First-principles data

Q: What does PBEsol give for a N_{O} center in 1T-Li2MnO2 (8.33% N) (remark: doubtful: differences from other cells or methods may come from unequal k-meshes, smearings or other settings)?
A: The highest spin moment of any atom is 3.971 μB.

Task: estimate the LDA result for a 2D form of orthorhombic boron nitride (Fmm2) (2 layers).
Answer: average electron effective mass 0.43 m_0

Task: estimate the PBE result for triclinic SnSiGeO6 (P1).
Answer: polycrystalline shear wave velocity 2.295 km s⁻¹ and ΘD (elastic) 305.3 K

Task: estimate the LDA result for the (001) surface plane of monoclinic cobalt nickel silicide (CoNiSi4) (C2/m) (6.4 Å film).
Answer: average nearest-neighbour interatomic distance 2.268 Å, geometric slab thickness excluding atomic radii 5.335 Å and minimum interatomic distance 2.234 Å

Q: What does PBEsol give for Ga substituting for Si in HfPdSi (Pnma) (1 in 8)?
A: The substitutional energy is 0.92 eV.

Q: What does r²SCAN give for a (001) film of CoAl (about 12 Å thick (on the ordered crystal's own axes), with Ti for the outermost Al)?
A: The calculated bandgap is 0.00 eV.

Q: What does PET-OMAD-S (machine-learned potential) give for the (100) surface plane of monoclinic hafnium niobium nitride (Hf3NbN4) (C2/m) (10.4 Å film)?
A: The E_surf is 2.45 J m-2.

Q: What does r²SCAN give for the (11-20) surface plane of rhombohedral ordered Hg0.8Zn0.2Te (R3m) (6.8 Å film)?
A: The E_surf is 0.18 J m-2.